First-principles data

At the HSE06 level, B on Si's site next to C on Si's site in alpha-quartz SiO2 (P3221) (remark: the host may rearrange around B_Si–C_Si(+1)) shows a net spin moment (charge +1) of 2 μB.

According to HSE06, a germanium-on-aluminum substitution neighboring a zinc-on-aluminum substitution (Ge_Al–Zn_Al) in sapphire (Al2O3) (remark: some electrons of Ge_Al–Zn_Al(-4) may be the host's own; Ge_Al–Zn_Al(-4) may not be converged) has a net spin moment (charge -4) of 0 μB.

At the HSE06 level, a vacancy of Hf next to a vacancy of O in monoclinic HfO2 (P21/c) (remark: the host may rearrange around v_Hf–v_O(+1)) shows a net spin moment (charge +1) of 1 μB.